Relaxed structures from a DFT study of the reaction Mo((CH3)3CN)2Cl2* → Mo((CH3)3CN)2Cl* + Cl* on Mo(110) precovered with 11.4 O per nm²

They can include metastable forms and reference structures, such as a clean host or a free molecule. Learned potentials proposed many of the starting structures, and made any amorphous part.

A slab (Mo100O20), relaxed in rev-vdW-DF2 with the first 50 atoms held:
120
Lattice="13.6343 0 0 -4.5448 12.8545 0 0 0 27.5" pbc="T T F"
Mo 0 0 6
Mo 2.727 0 6
Mo 5.454 0 6
Mo 8.181 0 6
Mo 10.907 0 6
Mo -0.909 2.571 6
Mo 1.818 2.571 6
Mo 4.545 2.571 6
Mo 7.272 2.571 6
Mo 9.998 2.571 6
Mo -1.818 5.142 6
Mo 0.909 5.142 6
Mo 3.636 5.142 6
Mo 6.363 5.142 6
Mo 9.089 5.142 6
Mo -2.727 7.713 6
Mo 0 7.713 6
Mo 2.727 7.713 6
Mo 5.454 7.713 6
Mo 8.181 7.713 6
Mo -3.636 10.284 6
Mo -0.909 10.284 6
Mo 1.818 10.284 6
Mo 4.545 10.284 6
Mo 7.272 10.284 6
Mo 0.909 1.286 8.226
Mo 3.636 1.286 8.226
Mo 6.363 1.286 8.226
Mo 9.089 1.286 8.226
Mo 11.816 1.286 8.226
Mo 0 3.856 8.226
Mo 2.727 3.856 8.226
Mo 5.454 3.856 8.226
Mo 8.181 3.856 8.226
Mo 10.907 3.856 8.226
Mo -0.909 6.427 8.226
Mo 1.818 6.427 8.226
Mo 4.545 6.427 8.226
Mo 7.272 6.427 8.226
Mo 9.999 6.427 8.226
Mo -1.818 8.998 8.226
Mo 0.909 8.998 8.226
Mo 3.636 8.998 8.226
Mo 6.363 8.998 8.226
Mo 9.089 8.998 8.226
Mo -2.727 11.569 8.226
Mo 0 11.569 8.226
Mo 2.727 11.569 8.226
Mo 5.454 11.569 8.226
Mo 8.181 11.569 8.226
Mo 7.296 2.493 10.434
Mo 10.023 2.53 10.448
Mo 6.394 5.078 10.448
Mo 0.001 7.738 10.448
Mo 2.769 7.686 10.437
Mo 4.567 10.195 10.4
Mo 1.83 10.255 10.416
Mo 7.302 10.255 10.449
Mo 3.641 12.77 10.414
Mo 6.361 12.806 10.427
Mo 2.745 0.015 10.469
Mo 13.6 0.034 10.51
Mo 4.58 2.539 10.473
Mo 1.838 2.585 10.457
Mo 12.697 2.598 10.512
Mo 3.677 5.119 10.46
Mo 9.124 5.101 10.468
Mo 0.924 5.168 10.456
Mo 11.793 5.178 10.503
Mo 5.526 7.657 10.465
Mo 8.226 7.674 10.466
Mo 10.871 7.748 10.518
Mo -3.645 10.329 10.467
Mo -0.893 10.299 10.453
Mo 0.927 12.824 10.456
Mo 2.82 11.386 12.534
Mo 9.199 0.976 12.554
Mo 8.275 3.523 12.609
Mo 7.337 6.102 12.613
Mo 1.889 6.354 12.636
Mo 1.022 8.902 12.62
Mo 3.661 8.914 12.58
Mo 6.438 8.873 12.636
Mo 5.445 11.339 12.57
Mo 6.52 1.099 12.717
Mo 3.786 1.223 12.723
Mo 1.019 1.411 12.693
Mo 5.576 3.702 12.714
Mo 2.854 3.802 12.704
Mo 0.082 3.971 12.689
Mo 4.585 6.34 12.731
Mo -0.846 6.551 12.687
Mo -1.728 9.133 12.718
Mo 0.167 11.482 12.703
Mo -2.604 11.691 12.68
Mo 9.102 9.446 12.753
Mo 8.026 11.956 12.84
Mo 10.788 4.347 12.943
Mo 11.73 1.765 12.958
Mo 9.864 6.924 13.011
O 8.025 7.854 13.615
O 6.278 12.849 13.649
O 9.923 2.579 13.664
O 8.975 5.192 13.706
O 4.975 8.035 13.816
O 5.16 0.202 13.9
O 2.316 0.454 13.887
O 13.171 0.788 13.903
O 6.911 2.695 13.893
O 4.14 2.844 13.903
O 1.383 3.033 13.884
O 5.928 5.353 13.879
O 3.156 5.468 13.887
O 0.471 5.625 13.866
O -0.353 8.203 13.87
O -1.276 10.752 13.893
O 9.452 11.072 13.873
O 12.258 3.417 13.973
O 11.34 5.98 13.977
O 10.457 8.548 14.003
